Computed values

According to RPBE, W/W(110), single adatom (not reacted with the substrate) (remark: the same calculation in r2SCAN+rVV10 missed its lab check) has a binding energy against the free atom (positive if bound) of 6.43 eV.
At the GGA-PBEsol level, a single Ir adatom on bare TiC(100) (unreacted with the surface) (remark: the same calculation in r2SCAN+rVV10 missed its lab check) shows a binding energy against the free atom (positive if bound) of 5.95 eV.
According to GGA-PBEsol, a single Cu adatom on α-cristobalite SiO2(101) with 4.9 Cl per nm² (unreacted with the surface) (remark: the same calculation in r2SCAN+rVV10 missed its lab check) has a binding energy against the free atom (positive if bound) of 0.16 eV.
At the RPBE level, a single W adatom on TiN(111), with a full layer of NH in the places of the next N (unreacted with the surface) (remark: the same calculation in r2SCAN+rVV10 missed its lab check; rests on an intact structure that is metastable against reacting with the surface; an idealized termination) shows a binding energy against the free atom (positive if bound) of 3.74 eV.
According to r2SCAN+rVV10, a single Ta atom adsorbed on clean WC(0001) with W as the outermost layer (not reacted with the substrate) (remark: this method missed its lab check) has a binding energy against the free atom (positive if bound) of 6.66 eV.
At the r2SCAN+rVV10 level, a single W adatom on monolayer MoS2 (not reacted with the substrate) (remark: this method missed its lab check; rests on an intact structure that is metastable against reacting with the surface) shows a binding energy against the free atom (positive if bound) of 1.92 eV.
At the GGA-PBEsol level, a single Mo adatom on Si0.5Ge0.5(100)-(2×1), with one H on each dimer atom (allowing chemical reaction with the surface) (remark: the same calculation in r2SCAN+rVV10 missed its lab check; an atom lies within the surface; it reacts with the surface, and a lower structure may well be missing) shows a binding energy against the free atom (positive if bound) of 3.78 eV.
At the GGA-PBEsol level, a single Al adatom on Ru(0001), with a quarter layer of O in hcp hollows (2×2) (unreacted with the surface) (remark: the same calculation in r2SCAN+rVV10 missed its lab check) shows a binding energy against the free atom (positive if bound) of 4.10 eV.
At the r2SCAN+rVV10 level, an isolated Cu adatom on the clean p(2×2) buckled-dimer Si(100) surface (not reacted with the substrate) (remark: this method missed its lab check) shows a binding energy against the free atom (positive if bound) of 3.43 eV.
At the HSE06+D3(BJ)//r2SCAN+rVV10 level, a single Mo adatom on hydroxylated α-Al2O3(0001), with 15.3 bridging OH per nm² (unreacted with the surface) (remark: the same calculation in r2SCAN+rVV10 missed its lab check; rests on an intact structure that is metastable against reacting with the surface) shows a binding energy against the free atom (positive if bound) of 0.75 eV.
At the rev-vdW-DF2 level, a single tantalum atom supported on bare m-HfO2(-111) (not reacted with the substrate) (remark: the same calculation in r2SCAN+rVV10 missed its lab check; rests on an intact structure that is metastable against reacting with the surface) shows a binding energy against the free atom (positive if bound) of 3.53 eV.
According to r2SCAN+rVV10, a single Ag adatom on bare GaAs(110) (unreacted with the surface) (remark: this method missed its lab check) has a binding energy against the free atom (positive if bound) of 1.87 eV.
According to r2SCAN+rVV10, Cu/Cu(111), single adatom (not reacted with the substrate) (remark: this method missed its lab check) has a binding energy against the free atom (positive if bound) of 3.19 eV.
According to rev-vdW-DF2, a single Ta adatom on monolayer WSe2 (not reacted with the substrate) (remark: the same calculation in r2SCAN+rVV10 missed its lab check; rests on an intact structure that is metastable against reacting with the surface) has a binding energy against the free atom (positive if bound) of 1.83 eV.
According to RPBE, a single Ag adatom on clean NiAl(110) (not reacted with the substrate) (remark: the same calculation in r2SCAN+rVV10 missed its lab check) has a binding energy against the free atom (positive if bound) of 1.97 eV.
At the rev-vdW-DF2 level, a single Pd adatom on clean GaN(10-10) (not reacted with the substrate) (remark: the same calculation in r2SCAN+rVV10 missed its lab check) shows a binding energy against the free atom (positive if bound) of 2.71 eV.